Calculated properties

Q: What does HSE06+D3(BJ) give for VTaCTe$_{2}$ (P3m1)?
A: The bulk modulus is 94 GPa.